DFT results

amorphous InGaZnO4 of low density (5.24 g/cm³), In atom (neighbours O at 2.06, 2.10, 2.18, 2.50 and 2.52 Å; H at 1.79 Å; nearest metal Zn at 3.16 Å; 1.79 Å from the defect) at interstitial H (charge -1; as H on metal; nearest metals In at 1.8 Å, In at 1.9 Å, Zn at 2.6 Å, Ga at 2.8 Å and In at 3.4 Å) by r²SCAN (remark: such values missed their lab check, which had only other elements; a learned potential made the glass; usually not the lowest form at this charge; includes a lasting rearrangement of the glass) -> ¹¹⁵In nuclear quadrupole coupling constant (C_Q) -271 MHz, EFG tensor asymmetry 0.76
In₂O₃ in the amorphous phase, In atom (bonded to 6 O; 3.47 Å from the defect) at interstitial H (charge +1; as a hydroxyl; nearest metals In at 2.7 Å, In at 2.7 Å, In at 2.8 Å, In at 3.1 Å and In at 3.3 Å) by HSE06 on r2SCAN geometries (remark: such values missed their lab check, which had only other elements; a learned potential made the glass; includes a lasting rearrangement of the glass) -> ¹¹⁵In nuclear quadrupole coupling constant (C_Q) -333 MHz
amorphous In-Ga-Zn-O (In:Ga:Zn = 3:1:1), In atom (bonded to 6 O at 2.07 to 2.28 Å), sample 2, generated by quenching, no defect introduced by r²SCAN (remark: such values missed their lab check, which had only other elements; a learned potential made the glass) -> ¹¹⁵In nuclear quadrupole coupling constant (C_Q) -209 MHz, EFG tensor asymmetry 0.38
amorphous In-Ga-Zn oxide (In:Ga:Zn = 4:1:1), In atom (bonded to 6 O at 2.06 to 2.41 Å), defect-free, quenched sample 1 by r2SCAN with semicore states (remark: such values missed their lab check, which had only other elements; a learned potential made the glass) -> ¹¹⁵In nuclear quadrupole coupling constant (C_Q) 337 MHz
amorphous In-Ga-Zn-O (In:Ga:Zn = 5:1:3), In atom (bonded to 6 O; 3.95 Å from the defect) at an O vacancy holding two H (charge 0; as two H on metals; the missing O was bonded to 2 In and 1 Zn; nearest metals In at 2.1 Å, In at 2.1 Å, Zn at 2.2 Å, In at 3.2 Å and Zn at 3.2 Å) by r²SCAN (remark: such values missed their lab check, which had only other elements; a learned potential made the glass) -> ¹¹⁵In nuclear quadrupole coupling constant (C_Q) 149 MHz, EFG tensor asymmetry 0.66
amorphous In-Ga oxide (In:Ga = 3:1), In atom (bonded to 5 O; to 6 O without the defect; 2.97 Å from the defect) at an O vacancy holding one H (charge +1; as H on metal; the missing O was bonded to 4 In; nearest metals In at 2.1 Å, In at 2.2 Å, In at 2.3 Å, In at 3.0 Å and Ga at 3.3 Å) by r²SCAN (remark: such values missed their lab check, which had only other elements; a learned potential made the glass; the sign means little, as η is near 1) -> ¹¹⁵In nuclear quadrupole coupling constant (C_Q) 278 MHz, EFG tensor asymmetry 0.98
amorphous In-Ga-Zn-O (In:Ga:Zn = 2:1:1), In atom (bonded to 6 O at 2.14 to 2.26 Å) (the higher in coupling of 2 such), sample 3, generated by quenching, no defect introduced by HSE06 on r2SCAN geometries (remark: such values missed their lab check, which had only other elements; a learned potential made the glass) -> ¹¹⁵In nuclear quadrupole coupling constant (C_Q) 176 MHz
amorphous In-Ga-Zn oxide (In:Ga:Zn = 3:1:2), In atom (bonded to 6 O; 3.41 Å from the defect) at an O vacancy (charge 0; the missing O was bonded to 3 In and 1 Zn; nearest metals Zn at 1.5 Å, In at 2.0 Å, In at 2.4 Å, In at 2.7 Å and In at 3.4 Å) by HSE06 on r2SCAN geometries (remark: such values missed their lab check, which had only other elements; a learned potential made the glass; includes a lasting rearrangement of the glass) -> ¹¹⁵In nuclear quadrupole coupling constant (C_Q) 170 MHz